Fe8Co7Ni [P4/mmm], +0.5% biaxial strain in the (001) plane | DFT (PBE) | mean atomic volume: 11.6 Å3/atom
Fe3Pt2Co3 [P-4m2], +1% biaxial strain in the (001) plane | DFT (PBE) | mean atomic volume: 12.7 Å3/atom
Rb4ZnHgCl8 [Pm] | SevenNet-l3i5 (machine-learned potential) | mean atomic volume: 35.3 Å3/atom
PtPd2NiSi4 [Pm], -2% biaxial strain in the (001) plane | DFT (LDA) | mean atomic volume: 13.5 Å3/atom